According to r2SCAN, a neutral vacant Au site (Vac_{Au}) in Bi2AuY [C2/m, #12] (32-atom cell, from the pure elements) has a defect formation enthalpy ΔHf of 0.28 eV. According to PBEsol, Ge3Si [Pmc2_1, #26] has a V/N of 22.1 A^3/atom.